3-layer stack of InSe in AbbA BccB AbbA stacking, site order: bottom to top, uppercase = anion / DFT (LDA) (remark: not checked against measurements) / V_2 − V_1 (mean electrostatic potential at each layer's atoms, layers numbered from the bottom) -0.2 mV / V_3 − V_2 (mean electrostatic potential at each layer's atoms, layers numbered from the bottom) 0.1 mV
gas-phase dissociation SiMe3(OCH2CF3)⁺ → SiMe2(OCH2CF3)⁺ (rearranged) + CH3 / ωB97M-V//ωB97X-D3(BJ) (remark: not checked against measurements) / dissociation energy at 0 K 0.46 eV